DFT results

| formula | space group | case | expt. | theory | result |
|---|---|---|---|---|---|
| tetragonal As3RbZn4 | No. 123 | - | - | r2SCAN meta-GGA | density 5.29 g/cm^3; formation energy with respect to competing phases -23 meV per atom; E_coh 2.30 eV atom⁻¹ |
| orthorhombic AlLa3MgO8Sr | No. 38 | - | - | r2SCAN meta-GGA | shear modulus 90 GPa; E 225 GPa |
| Ga2Hf5N3 | R-3m | - | - | r2SCAN meta-GGA | E_form -1.34 eV atom⁻¹ |
| tetragonal Cs2F6KMn | No. 139 | - | - | r2SCAN+U | atomic volume 18.5 A^3/atom |
| monoclinic MgP2Pd3 | No. 12 | - | - | r2SCAN meta-GGA | atomic volume 15.9 A^3/atom |
| K2NiF4-type Ba2S4Zr | - | - | - | r2SCAN meta-GGA | density 4.18 g/cm^3; formation energy with respect to competing phases -3 meV per atom; E_coh 5.31 eV atom⁻¹ |
| InSiS3 | R-3 | - | - | HSE06 hybrid DFT | net magnetic moment μ 0.00 μB per atom |
| monoclinic OsSbTe | No. 14 | - | density = 10.96 g/cm³ (arsenopyrite type, 298 K, X-ray density) | r2SCAN meta-GGA | density 10.82 g/cm^3; formation energy with respect to competing phases -2 meV per atom; E_coh 4.44 eV atom⁻¹ |
| orthorhombic Cl2LiO4Sb3 | No. 38 | - | - | r2SCANh | computed bandgap energy 2.96 eV |
| monoclinic As2Se3 | No. 12 | - | As2Se3 (amorphous): shear modulus = 7 GPa (solid-like (unrelaxed) modulus of the glass); As2Se3 (amorphous, glass): Young's modulus = 18.3 GPa | r2SCAN+rVV10 | shear modulus 20 GPa; E 49 GPa |
| rhombohedral Li2MnO6W | No. 146 | start: r²SCAN | - | spin-polarised G0W0@r2SCAN | lowest empty d level relative to the conduction band minimum (G0W0 on top of r²SCAN) 0.00 eV |
| hexagonal GeMgMn | No. 189 | - | - | r2SCAN meta-GGA | density 4.87 g/cm^3; formation energy with respect to competing phases 64 meV per atom; E_coh 3.18 eV atom⁻¹; electronic density of states at the Fermi level N(E_F) 0.41 per eV per atom |